DFT results

crystal & symmetry & theory & states at Fermi level with spin-orbit coupling [per eV per atom] & cohesive energy with spin-orbit coupling [eV/atom] \\
\hline
Ta$_{4}$CrMn & P4/mmm & r2SCAN meta-GGA & 0.64 & 6.15 \\